First-principles data

## Nb2Sn5 (space group P-1, No. 2)
r2SCAN+rVV10 results
volume: 22.9 Å³/atom